Simulation summary

formula  symmetry  case  method  remark  result
K2CdO2  Pbcn, #60  O vacancy  r²SCAN with HSE06 band edges  further charges may be stable  (+2/+1) CTL above the VBM 1.04 eV; (+2/+1) CTL below the CBM 1.69 eV; (+1/0) CTL above the VBM 1.68 eV; (+1/0) CTL below the CBM 1.05 eV
kermesite (Sb2OS2)  -  O vacancy, 2i site, fractional coordinates 0.07, 0.91, 0.07, growth regime where this defect forms most readily  r²SCAN+rVV10 with HSE06 band edges  further charges may be stable  ΔEf(q = +2) with the Fermi energy at the VBM -1.87 eV; ΔEf(q = 0) with the Fermi energy at the VBM 1.61 eV
Sr2V0.5Ti0.5O4  I4/mmm, #139  statistically disordered mixed crystal  r²SCAN+U  -  atomic volume 13 Å3/atom
beta-Zr2O(PO4)2(100) surface  -  2 O termination above Zr2O5P2  r2SCAN meta-GGA  -  shift of the outer O atoms toward the vacuum, relative to the slab midplane -0.04 Å